DFT results

isolated slab with 6 metal-atom layers built from bulk P42/nmc HfO2 in the (101) orientation, indexed on a 3.6 × 3.6 × 5.2 Å cell, with 2 H2O taken up on each face, doped with 2 Gd for Hf and 1 O vacancy per 45 Å² cell, dopants in the second cation layer at the face with the lower vacuum level before doping
functional: r2SCAN+rVV10
remark: not checked against measurements
⟨ECoN⟩ of Gd: 7.6
mean Gd bond distance: 2.349 Å
average net Bader charge per Gd atom: 2.13 e
shortest Gd–Gd distance: 3.54 Å
d_min(Gd–V_O): 3.61 Å
average change in bond vectors far from the dopants: 0.04 Å